| crystal | symmetry | system | functional | remark | ΔE$_{sub}$ [eV] |
|---|---|---|---|---|---|
| SiC | P3m1 | P substituting for C (PC) (site 2 of 5), 1 in every 20 substituted | GGA-PBEsol | doubtful | 2.31 |
| TiLi$_{2}$SiO$_{5}$ | P4/nmm | Zr substituting for Ti (ZrTi), 1 in every 4 substituted | GGA-PBEsol | - | -0.44 |
| NiPdSi | P31m | Zn substituting for Si (ZnSi) (next to 6 Ni and 3 Pd), 1 in every 9 substituted | GGA-PBEsol | - | 2.02 |
| PbSiGe$_{2}$ | R3m | P substituting for Ge (PGe) (next to 1 Pb and 3 Si), 1 in every 14 substituted | GGA-PBE | - | 0.53 |
| AlGaAg$_{2}$Se$_{4}$ | I$\bar{4}$ | Hg substituting for Ga (HgGa), 1 in every 4 substituted | SevenNet-0 (machine-learned potential) | - | 1.36 |
| ordered Zr$_{0.2}$Ti$_{0.8}$N | C2/m | Pb substituting for Ti (PbTi) (site 2 of 2), 1 in every 12 substituted | GGA-PBEsol | - | 8.54 |
| ordered Ge$_{2.5}$Si$_{0.5}$N$_{4}$ | I$\bar{4}$ | Bi substituting for Ge (BiGe) (site 2 of 2), 1 in every 10 substituted | GGA-PBEsol | doubtful: it includes the strain energy of another functional's geometry | 4.58 |
| ordered Hf$_{0.25}$Zr$_{0.75}$O$_{2}$ | Amm2 | Ti substituting for Zr (TiZr) (site 2 of 2), 1 in every 6 substituted | r²SCAN | doubtful | 1.42 |